Simulation summary

Within harmonic free energies on rev-vdW-DF2, the PF3 adlayer on the Si-terminated Mo5Si3(110) surface (1.01 nm² cell) (remark: not checked against measurements; rough, and ignores reactions) is found to have a θeq(200 °C, 10 Pa PF3) of 0.0 per nm², a θeq(300 °C, 10 Pa PF3) of 0.0 per nm² and a θeq(400 °C, 10 Pa PF3) of 0.0 per nm². Within harmonic free energies on rev-vdW-DF2, an adlayer of PF3 on Mo/Si-terminated tetragonal MoSi2(110) (1.25 nm² cell) (remark: not checked against measurements; rough, and ignores reactions) is found to have a θeq(300 °C, 10 Pa PF3) of 4.8 per nm² and a θeq(400 °C, 10 Pa PF3) of 3.2 per nm². Within harmonic free energies on optB88-vdW//rev-vdW-DF2, an adlayer of atomic N on Pt(111) (1.29 nm² cell) (remark: rough, and ignores reactions) is found to have a θeq(200 °C, 10 Pa N2) of 0.0 per nm², a θeq(300 °C, 10 Pa N2) of 0.0 per nm² and a θeq(400 °C, 10 Pa N2) of 0.0 per nm². Within harmonic free energies on r²SCAN+rVV10//rev-vdW-DF2, atomic O adlayer on Co/Si-terminated CoSi2(110) (1.21 nm² cell) (remark: not checked against measurements; rough, and ignores reactions; a lower bound, as no denser layer was counted) is found to have a θeq(200 °C, 10 Pa O2) of 19.8 per nm², a θeq(300 °C, 10 Pa O2) of 19.8 per nm² and a θeq(400 °C, 10 Pa O2) of 19.8 per nm².